DFT results

[ωB97M-V with measured sublimation enthalpies] the reaction MoOCl4(g) + 3 CH3OH(g) → Mo(s) + 3 HCHO(g) + 4 HCl(g) + H2O(g) (remark: this method missed its lab check): reaction enthalpy at 298 K = 1.74 eV
[ωB97M-V with measured sublimation enthalpies] the reaction Rh(acac)3(g) + 9 NH3(g) → Rh(s) + 9 HCN(g) + 6 CO(g) + 39/2 H2(g), acac: acetylacetonate (remark: this method missed its lab check): reaction enthalpy at 298 K = 22.25 eV
[ωB97M-V with measured sublimation enthalpies] reaction Ru(CH2CHCH2)2(cod)(g) + 9 H2(g) → Ru(s) + 4 C2H4(g) + 6 CH4(g), cod: 1,5-cyclooctadiene (remark: this method missed its lab check): reaction enthalpy at 298 K = -5.44 eV